HISS run on Si_2Ge≡Ge• dangling bond with added Cl, near the SiO2/relaxed Si0.25Ge0.75(001) interface, 1.4 Å into the Si0.25Ge0.75 from interface 1 (remark: one site in one model; shallow levels aren't counted; a lower structure may be missing) finished: charge state stable throughout the band gap of Si0.25Ge0.75 = 0.00 e